Simulation summary

- rhombohedral FeF3 [R-3c]: r²SCAN+U maximum local moment m_max 4.08 μ_B, spontaneous magnetization 0.00 T, min(E_non-FM) − E_FM -135 meV per magnetic atom; vs lab value: ordered moment = 4.45 μB (rhombohedral, for Fe, neutron diffraction), saturation magnetisation = 0.004 T (300 K, weak net moment of antiferromagnet)
- Ni4Ir [I4/m, #87]: DFT (r2SCAN) maximum local moment m_max 0.82 μ_B, spontaneous magnetization 0.78 T, absolute value of the spin polarization at E_F 70 %, min(E_non-FM) − E_FM 44 meV per magnetic atom
- orthorhombic SrCuO2: r²SCAN+U maximum local moment m_max 0.58 μ_B, spontaneous magnetization 0.00 T, min(E_non-FM) − E_FM -158 meV per magnetic atom
- Fe6Ga2B [Fm-3m, #225]: DFT (r2SCAN) maximum local moment m_max 2.47 μ_B, spontaneous magnetization 1.61 T, absolute value of the spin polarization at E_F 59 %
- Y2MnFeO6 [P21/c]: r²SCAN+U maximum local moment m_max 3.89 μ_B, spontaneous magnetization 0.00 T, min(E_non-FM) − E_FM -80 meV per magnetic atom
- Fe3Rh [P4/mmm]: DFT (r2SCAN) maximum local moment m_max 3.13 μ_B, spontaneous magnetization 2.22 T, absolute value of the spin polarization at E_F 35 %, min(E_non-FM) − E_FM 204 meV per magnetic atom; vs lab value: Fe0.75Rh0.25 (alloy): saturation moment per atom = 2.39 μB (0 K)
- Y2Se [R-3m, #166]: DFT (r2SCAN) maximum local moment m_max 0.13 μ_B, spontaneous magnetization 0.00 T, absolute value of the spin polarization at E_F 0.00 %, min(E_non-FM) − E_FM -16 meV per magnetic atom
- CrOF [Pmn2_1, #31]: r²SCAN+U maximum local moment m_max 2.34 μ_B, spontaneous magnetization 0.00 T, min(E_non-FM) − E_FM -8 meV per magnetic atom